At the GGA-PBE level, Cd3I3P (space group Cmc2_1, No. 36) shows a formation enthalpy of -0.45 eV atom⁻¹.
At the r²SCAN level, AuF6Pt (space group Cmcm, No. 63) shows a mean atomic volume of 14.6 Å³ per atom.